HSE06 with spin-orbit coupling where it matters, averaged at 300 K, over all directions predicts that Zr3N4 (Pnma) has a ⟨mh*⟩ (HSE06) of 0.80 m0.

band alignment in G0W0 (on r2SCAN's bands) predicts that the (001) surface of BiSb3S6 (Pmc21) (remark: from the mean of two unlike faces) has an E_vac − E_VBM at the G0W0 level of 6.22 eV and a depth of the G0W0 conduction band minimum below the vacuum level at the most stable surface of 4.38 eV.

r2SCAN gives CaAl2Si2-type BaCd2As2 (P-3m1) a compression modulus of 50 GPa.

HSE06 with spin-orbit coupling gives Ca5Al2Sb6 (Pbam) a calculated band gap of 0.55 eV. When it is measured, the optical gap is 0.65 eV (Ca5Ga2As6 type, optical absorption).

r2SCAN+rVV10 gives MgGa2SiN4 (Pmn2_1) (anion: N) a reaction energy for hydrolysis to NH3 of -1.51 eV per H₂O.

r2SCAN gives Y4Ti3SnO14 (R-3m) an ε_elec from r2SCAN of 4.96.

HSE06 with spin-orbit coupling where it matters, at 300 K gives BiMg2O4 (P222_1) (carriers: electrons) a HSE06 electron DOS mass of 0.97 m0.

r2SCAN gives Ba2SiSe4 (P2_1/m) a compression modulus of 28 GPa.